Calculated properties

According to r²SCAN, Al5N3P2 (space group I4/mmm) has an electronic density of states near the Fermi level (within about 0.2 eV) of 0.143 states/eV per atom.